First-principles data

Crystal & Space group & System & Functional & Remark & Result \\
\hline
vapor-phase elimination of atomic Cl from TiCl$_{2}$Br to give TiClBr & - & - & B2GP-PLYP-D3(BJ)//ωB97X-D3(BJ) & not checked against measurements & bond strength (BDE, 0 K) 4.45 eV \\
one Re atom on free-standing pristine monolayer GaS & - & where it lands, in a periodic sheet of 64 atoms & r2SCAN+rVV10 & - & HOMO level, with the atom-side vacuum level as zero -4.30 eV; lowest unoccupied level relative to vacuum on the atom side -3.76 eV \\
yttrium-doped tetragonal HfO$_{2}$ (space group P42/nmc) with Y on 12.5% of its cation sites and compensating vacancies on 3.12% of its O sites & - & lattice-matched to the polar phase's (001) plane under 0% biaxial strain, own minimum-energy orientation, cation disorder from a single Hf$_{28}$Y$_{4}$O$_{62}$ SQS & r²SCAN & not checked against measurements; the tetragonal cell is distorted, and is tetragonal only on average & smallest pseudocubic lattice constant 5.069 angstrom; intermediate pseudocubic lattice parameter 5.119 angstrom; largest of the three pseudocubic cell lengths 5.261 angstrom \\
amorphous SiO$_{2}$ with 4.1×10¹⁴ OH/cm² & - & reaction O-H* + Ru(EtCp)(dmpd) → O-Ru(EtCp)* + Hdmpd (Ru(EtCp)(dmpd) = (2,4-dimethylpentadienyl)(ethylcyclopentadienyl)ruthenium) at a full inhibitor layer of trimethoxy(propyl)silane (bound by Si(nPr)(OMe)3 + H* → SiC5H13O2* + CH4O; 2.8 per nm²), less one molecule per cell,, supercell area of 1.45 nm² & ωB97M-V//r2SCAN+rVV10 & not checked against measurements; one patch of a glass that a learned potential made; the slab has a lower form & apparent activation energy relative to the separated reactants 0.16 eV; transition-state energy relative to the adsorbed state 1.22 eV; shift of the transition-state energy by the inhibitor, inhibited less uninhibited surface, each at its best site 0.62 eV; adsorbed-product state energy with respect to the isolated reactants -0.11 eV; ΔE, separated reactants → separated products 1.19 eV \\
Ir(CH$_{2}$CHCH$_{2}$)$_{3}$ + O → Ir(CH$_{2}$CHCH$_{2}$)$_{2}$ + CH$_{2}$CH(CH$_{2}$)O reaction with all species adsorbed on Ir(211) & - & - & RPBE//rev-vdW-DF2 & this method puts whole depositions too far uphill & reaction energy at infinite separation of the adsorbed species -0.16 eV \\
InGaZnO$_{4}$ in a low-density amorphous state at 5.24 g/cm³ & - & Ga atom (bonded to 4 O; 3.16 Å from the defect) at an O vacancy (charge +2; the missing O was bonded to 1 In and 2 Ga; nearest metals Ga at 1.9 Å, Ga at 2.2 Å, In at 2.7 Å, Ga at 3.2 Å and Zn at 3.5 Å) & r²SCAN & not checked against measurements; a learned potential made the glass; without the cell's charged background, about 0.2 eV higher per unit of positive charge; with the core hole its sign may differ & initial-state Ga 1s core-level shift (CLS) from the mean Ga binding energy in the defect-free film 0.24 eV; initial-state ΔBE(Ga 1s) vs. the same atom without the defect 0.08 eV \\
pristine β-Si$_{3}$N$_{4}$(0001) & - & surface N atom (bonded to 2 Si, and to C of the adsorbate; 0.4 Å below the adsorbate-free surface's top heavy atom) beside intact adsorbed CO, 0.67 nm⁻² coverage & HSE06 ΔSCF on r2SCAN+rVV10 geometries & its lab check passed, but had no case like this; the surface is metastable, as it has a lower form; less sure, as electrons probably drifted into a level that the hole pulls down & binding energy E$_{b}$ of the nitrogen 1s level with respect to the vacuum level of the surface without adsorbates (calibrated to one measured line) 404.47 eV; binding energy offset of the nitrogen 1s photoemission peak from the substrate's own peak 1.82 eV \\
baddeleyite-type hafnia & - & V$_{\mathrm{Hf}}$–Li$_{\mathrm{i}}$ pair, global-minimum configuration found for each charge state & HSE06 & not checked against measurements & lowest eigenvalue of the elastic dipole tensor in charge state -1, with the Fermi level at the VBM (positive for lattice expansion) -6.2 eV; intermediate principal component of the defect elastic dipole in charge state -1, Fermi energy at the valence-band maximum, positive for a defect that expands the host -1.2 eV; largest elastic dipole eigenvalue at charge -1, Fermi energy at the valence-band maximum (positive if the lattice expands) 9.5 eV \\
SiH$_{3}$Cl on Ni-terminated δ-Ni$_{2}$Si(100), axes b < a < c & - & - & rev-vdW-DF2 & this method missed its lab check & E$_{ad}$ (negative = bound) -1.84 eV; formation energy referenced to gas-phase SiH$_{4}$, HCl and H$_{2}$ -2.60 eV \\
wurtzite gallium(III) nitride & #186 & point defect V$_{\mathrm{N}}$, total spin moment of 0 μB in the +3 charge state and 1 μB in the +2 charge state & HSE06 + one-dimensional multiphonon theory & one charge is never the lowest (negative U); from an extrapolated curve; other routes probably dominate; such values missed their lab check badly, and real capture can be far faster & electron capture cross section by direct multiphonon emission at room temperature for the defect in charge state +3 3.1e-21 cm²; electron capture cross section by direct multiphonon emission at 150 K for the defect in charge state +3 3.9e-23 cm²; electron capture cross section by direct multiphonon emission at 450 K for the defect in charge state +3 1.2e-19 cm²; electron capture coefficient C$_{n}$ at room temperature by direct multiphonon capture, initial charge state +3 8e-14 cm³/s; activation energy of the electron capture cross-section near 300 K, charge state +3 0.22 eV \\
bare TiN(100) & - & ordered monolayer of the phosphonic acid C18H39O3P (R-PO(OH)2 → RPO3* + H2, R = octadecyl), 4.48 molecules per nm², 2 per cell & rev-vdW-DF2 & this kind of calculation missed its lab check; includes a rearrangement of the surface & d$_{SAM}$ (top uncoated-surface atom to top adsorbate atom, excl. H) 21.3 angstrom \\
third transition state in the aqueous cleavage of the B-N bond of B(OH)2-NHSiH3 (a cluster model of SiBN) by F⁻ & - & 3 further explicit waters, etchant at 1 mol/L, associative path; at this point: H transfer & ωB97M-V/SMD//B3LYP-D4 & - & B–N(leaving group) Wiberg bond index 0.53; IAO partial charge of the central B 0.90 e; IAO charge q(N) of the leaving atom -0.88 e \\
pair of neutral V and Te atoms in vacuum & - & lowest state found, a positive value means Te is the positive end of the dipole & scalar-relativistic r2SCAN & - & electric dipole moment at an internuclear distance of 0.3 Å 1.11 D; electric dipole moment at an internuclear distance of 0.35 Å 1.86 D; electric dipole moment at an internuclear distance of 0.4 Å -0.38 D; electric dipole moment at an internuclear distance of 0.45 Å -2.28 D; electric dipole moment at an internuclear distance of 0.5 Å -1.06 D; electric dipole moment at an internuclear distance of 0.6 Å -0.44 D \\
non-crystalline In–Ga–Zn oxide with [In]:[Ga]:[Zn] = 4:2:3 & - & O atom (bonded to 2 In and 2 Zn at 2.02 to 2.14 Å), quenched sample no. 6, free of defects & LAK on r2SCAN geometries & such values missed their lab check; a learned potential made the glass & ¹⁷O QCC (C_Q) -2.59 MHz \\
amorphous InZnO_x (In/Zn = 1/1) & - & O atom (neighbours Zn at 1.96 Å (which has 4 O), In at 2.12 Å (5 O), In at 2.13 Å (5 O), In at 2.23 Å (5 O); 3.53 Å from the defect) at an O vacancy (charge +2; the missing O was bonded to 4 In; nearest metals In at 1.8 Å, In at 2.3 Å, In at 2.7 Å, In at 2.7 Å and In at 3.4 Å) & r²SCAN & such values missed their lab check; a learned potential made the glass; the structure isn't a minimum in HSE06; includes a lasting rearrangement of the glass & ¹⁷O QCC (C_Q) -1.87 MHz; asymmetry η$_{Q}$ of the quadrupole coupling tensor 0.53 \\
Al(CH$_{3}$)$_{2}$Cl$_{2}$* dissociation into Al(CH$_{3}$)Cl$_{2}$* and CH$_{3}$* on the Al/Rh-terminated RhAl(110) surface & - & - & RPBE//rev-vdW-DF2 & this method puts whole depositions too far uphill & reaction energy at infinite separation of the adsorbed species -0.24 eV \\
ditantalum silicide (Ta$_{2}$Si) & #140 & point defect N$_{\mathrm{i}}$ & r²SCAN & - & relaxation volume in a 192-site supercell 8.6 Å3; nearest defect atom–Ta distance 1.97 angstrom; Bader charge of the N defect atom -1.62 e \\
alpha-aluminum oxide & - & point defect Rh$_{\mathrm{Al}}$, at the chemical-potential limit giving the lowest formation energy, Δμ(Rh) = 0 eV, Δμ(Al) = -5.93 eV (elemental references) & r2SCAN with HSE06 band edges & not checked against measurements & formation energy at the VBM for charge state +2 -2.08 eV; formation energy at the VBM for charge state +1 -1.24 eV; formation energy at the VBM for charge state 0 0.71 eV; formation energy at the VBM for charge state -1 6.29 eV; formation energy at the VBM for charge state -2 12.62 eV; formation energy for E$_{F}$ in the middle of the band gap 0.71 eV \\
wurtzite GaN with Sc on 50% of the cation sites & - & (0001) film at +1% biaxial strain, one quasi-random Ga24Sc24N48 cell, lowest unconstrained path found for polarization reversal in 48 formula units & r2SCAN+rVV10 & - & transition-state volume per cation 24.95 Å3; c/a ratio in the transition-state geometry 1.445; calculated E$_{gap}$ (at the transition state) 2.46 eV \\
PH$_{3}$ on the Si-terminated (111) surface of CoSi$_{2}$ & - & - & rev-vdW-DF2 & this method missed its lab check on binding energies & adsorption Gibbs free energy ΔG$_{ads}$(T, p) at T = 200 °C and p = 10 Pa, harmonic approximation 0.01 eV; adsorption Gibbs free energy ΔG$_{ads}$(T, p) at T = 300 °C and p = 10 Pa, harmonic approximation 0.26 eV; adsorption Gibbs free energy ΔG$_{ads}$(T, p) at T = 400 °C and p = 10 Pa, harmonic approximation 0.50 eV \\
Al(CH$_{3}$)Cl$_{2}$ adsorbed on the Al/Ni-terminated NiAl(110) surface & - & - & rev-vdW-DF2 & this method missed its lab check on binding energies & adsorption Gibbs free energy ΔG$_{ads}$(T, p) at T = 200 °C and p = 10 Pa, harmonic approximation -0.23 eV; adsorption Gibbs free energy ΔG$_{ads}$(T, p) at T = 300 °C and p = 10 Pa, harmonic approximation 0.03 eV; adsorption Gibbs free energy ΔG$_{ads}$(T, p) at T = 400 °C and p = 10 Pa, harmonic approximation 0.29 eV \\
bare NiSi(010), in the setting Pnma, whose b is the shortest axis & - & C atom (bonded to H and 2 C, and to Si of the surface) of intact adsorbed thiophene, coverage 0.89 per nm² & r2SCAN ΔSCF on r2SCAN+rVV10 geometries & its lab check passed, but had no case like this; the thin slab distorts; the surface is metastable, as it has a lower form & C 1s core-level binding energy relative to E$_{F}$ (calibrated against one experimental peak) 284.45 eV \\
adsorbed H atom on Cl-precovered Rh(111), Cl precoverage 7.0 × 10¹⁴ cm⁻² & - & A = 1.01 nm² & RPBE//rev-vdW-DF2 & the same calculation in rev-vdW-DF2 missed its lab check on clean surfaces & formation energy with H$_{2}$(g) as the reference state -0.08 eV; adsorption energy difference from the bare surface (positive if weaker) 0.29 eV \\
CH2CH adsorbed on Co/Si-terminated CoSi(100) & - & - & RPBE//rev-vdW-DF2 & the same calculation in rev-vdW-DF2 missed its lab check & ΔE$_{form}$ (ref. CH$_{4}$(g) and H$_{2}$(g)) 2.12 eV \\
Pt⁺ + H⁻ ion-pair channel in gas-phase electron–PtH collisions & - & - & B2GP-PLYP-D3(BJ)//ωB97X-D3(BJ) & not checked against measurements & thermodynamic threshold (T = 0 K) 11.79 eV \\
gas-phase reaction Zr(NHtBu)(OMe)3 → Zr(OMe)3 + NHtBu & - & - & a collision-limit estimate on ωB97M(2)//PBE0-D3(BJ) & not checked against measurements & upper limit of log10 k∞ (k∞ in s⁻¹) at 200 °C -22.4; upper limit of log10 k∞ (k∞ in s⁻¹) at 300 °C -14.9; upper limit of log10 k∞ (k∞ in s⁻¹) at 400 °C -9.6 \\
the reaction CH3NC(CH3)(O)NCH3* → CH3NC(CH3)O* + CH3N* on Ru(10-15) & - & - & RPBE//rev-vdW-DF2 & the top lies below the separated reactants or products & transition-state energy relative to the adsorbed reactant -0.01 eV \\
adsorbate-free Cu(111) surface & - & ordered monolayer of the phosphonic acid C10H6F17O3P (R-PO(OH)2 → RPO3* + H2, R = 1H,1H,2H,2H-perfluorodecyl), 1-molecule cell, 3.04 molecules/nm² & BEEF-vdW on rev-vdW-DF2 geometries & this kind of calculation missed its lab check; such changes were mostly too negative & ΔΦ 1.41 eV \\
polar orthorhombic (Pca21) Hf$_{0.5}$Zr$_{0.5}$O$_{2}$ with Mn on 6.25% of the cation sites and compensating vacancies on 3.12% of the O sites & - & zero stress, single Hf$_{15}$Zr$_{15}$Mn$_{2}$O$_{62}$ SQS cell, homogeneous polarization switching with polar and spacer layers interchanged & r2SCAN+rVV10 & not checked against measurements & ΔE$_{sw}$ (switching barrier) 60.4 meV per formula unit; energy difference between the reversed and initial states at fixed dopant positions 38.8 meV per formula unit; spontaneous polarization P$_{s}$ (half the switched charge along c) 48.3 μC/cm2 \\
B2 AgSc & #221 & - & r2SCAN + SOC & not checked against measurements & ρ₀λ product (constant mean free path approximation) 9.95 ×10⁻¹⁶ Ω m² \\
the gas-phase reaction Ta(N(CH3)2)5 → TaH(N(CH3)2)4 + CH3NCH2 & - & - & ωB97M-V//PBE0-D3(BJ) & this method missed its lab check on main-group barriers; the saddle lies below the separated products & single-step activation enthalpy at 298 K 152.0 kJ/mol \\
reaction H2* → 2 H* on Mo/Si-terminated tetragonal MoSi2(110) & - & - & r2SCAN+rVV10//rev-vdW-DF2 & not checked against measurements & reaction energy at infinite separation of the adsorbed species 0.21 eV \\